DFT results

Compound & Space group & Functional & Formation energy [eV atom⁻¹] \\
\hline
C5H3I2N & Fmm2 & r2SCAN+rVV10 & 0.04 \\
NbRu2Ni & P4/mmm & r2SCAN meta-GGA & -0.23 \\